First-principles data

PBEsol+U gives triclinic nickel metavanadate (remark: without LO-TO splitting) a highest phonon wavenumber at q = 0 (without LO–TO splitting) of 995 cm^-1.